r2SCAN run on β-Ta (No. 136), (101) face finished: surface energy = 2.72 J/m² [expt.: Ta (Im-3m): mean surface energy 2.5 J/m² (at the melting point)]